First-principles data

Compound  Functional  Remark  Result
amorphous Si73Al21La6 oxynitride with 35% N  a learned potential  -  density 2.989 g/cm^3; number density 79.195 atoms/nm³; average coordination number of the cations 4.235
amorphous Al54Hf46 oxynitride with 31% N  r2SCAN+rVV10  a learned potential made the glass  density 6.67 g/cm^3
glassy In$_{10}$S$_{71}$Se$_{19}$  r2SCAN+rVV10  a learned potential made the glass  density 2.94 g/cm^3
glassy Ge$_{38}$S$_{62}$  r2SCAN+rVV10  a learned potential made the glass  density 3.001 g/cm^3; Young's modulus 22.529 GPa; mean coordination 2.727; mean bond distance 2.255 Å; formation energy E$_{f}$ -0.266 eV/atom